At the rev-vdW-DF2 level, Ni(iPr-amd)2 adsorbed on Al-terminated Ni2Al3(10-11) (iPr-amd: N,N'-diisopropylacetamidinate) (remark: some starts fell apart, so it may be short-lived) shows a vibrational zero-point energy change accompanying adsorption of 0.01 eV, a net Bader charge of the adsorbate of -3.24 e, an adsorption-induced work function change at a coverage of one adsorbate per 1.93 nm² of -1.04 eV and an upper end of the adsorbate's harmonic vibrational spectrum of 3071 1/cm.